Simulation summary

trigonal Ba₃NbSn₂O₉ (barium niobium tin oxide) (space group P3̄m1) by WC (remark: doubtful: it includes the strain energy of another functional's geometry) -> formation energy referenced to the Pm3̄m phases of BaSnO₃ and BaNbO₃ 8.764 meV atom⁻¹